Simulation summary

Crystal  Space group  Functional  Remark  Energy of formation [eV per atom]
Ge1 Pb6 Sn1  No. 156  MS1  doubtful: it includes the strain energy of another functional's geometry  0.22